Simulation summary

According to PET-OMat-S (machine-learned potential), intermetallic RhCo5Ni (R3m, no. 160) has a cell volume per atom of 11.4 Å^3/atom.